r2SCAN+rVV10 predicts that a film of SiO2 (110) (I-42d) on ZnP2 (001) has a W_sep of 1.79 J/m², a shortest nearest-neighbour distance across the interface of 1.95 Å and an interface dipole (ID) of 2.41 eV.
r2SCAN with hybrid band edges gives the a-Ga0.6Zr0.4O1.24N0.31/4H-SiC heterojunction (remark: a learned potential made the glass) a VBO (semiconductor relative to the insulator) of 1.55 eV.
r²SCAN predicts that V2WC2 (P63mc) has a volume of 10.7 Å³ per atom.
r2SCAN+rVV10 with HSE06 band edges gives P63/mmc Ti2GaC(0001) on P42/mnm GeO2(101) (remark: this method failed a lab check: a barrier's change between two metals on one substrate) an E_c − E_F at the interface of 1.05 eV and an E_F − E_v at the interface of 2.70 eV.
r2SCAN+rVV10 predicts that a film of Ni3Sn4 (001) on SrTiO3 (100) (remark: this method failed a lab check: work of separation) has a W_sep of 1.26 J/m².
r2SCAN+rVV10 gives a film of Ta2N (10-10) on Si2N2O (100), fit 2 a shortest nearest-neighbour distance across the interface of 2.06 Å.
r2SCAN+rVV10 predicts that a film of Nb2AlC (0001) on ScF3 (110) has a shortest nearest-neighbour distance across the interface of 2.05 Å and an interface dipole (ID) of -1.58 eV.
r2SCAN+rVV10 gives Fm-3m Pt(100) on Pnma PbCl2(001), fit 3 (remark: this method failed a lab check: work of separation) a W_sep of 1.05 J/m².
r2SCAN+rVV10 predicts that the 2D heterostructure HfNCl/MgAl2S4 has an interlayer binding energy per unit area of 12.7 meV/Å^2, a d_interlayer of 3.48 Å and an interfacial dipole shift of -0.0208 eV.
r2SCAN+rVV10 with HSE06 band edges gives Pmc21 AlInN2(110) [wurtzite (10-10)] on Pnma Ca2GeO4(100) a VBO (film relative to the substrate) of 1.99 eV and a CBO (film relative to the substrate) of -0.944 eV.
r2SCAN+rVV10 predicts that a film of ZrS2 (0001) on InN (11-20), fit 3 has a W_sep of 0.618 J/m², a shortest nearest-neighbour distance across the interface of 2.02 Å and an interface dipole (ID) of 0.558 eV.
r²SCAN predicts that CaCo2O4 (Cmcm, No. 63) has a density of 5.58 g cm⁻³ and a cohesive energy of 5.04 eV atom⁻¹.
r2SCAN+rVV10 gives a film of AlSb (110) on Mg2Ge (110) a W_sep of 1.55 J/m², a shortest nearest-neighbour distance across the interface of 2.52 Å and an interface dipole (ID) of 0.603 eV.
r2SCAN+rVV10 gives P42/mnm RuO2(100) on R-3c LaAlO3(10-14) (remark: this method failed a lab check: work of separation) a W_sep of 2.44 J/m².
r2SCAN+rVV10 gives the interface between W (110) and TiC (001) a W_sep of 4.04 J/m², a work of adhesion (capped at twice the metal surface energy) of 4.04 J/m², a wetting angle θ of 88.1 deg and a vertical distance across the interface of 1.52 Å.
r2SCAN+rVV10 gives P6/mmm BaAg5(0001) on Fm-3m SrCl2(111) (remark: this method failed a lab check: work of separation) a W_sep of 0.344 J/m².